Within r²SCAN+D3, CsSc(SeO3)2 (space group Pnma) is found to have a ΔHf of -1.92 eV per atom.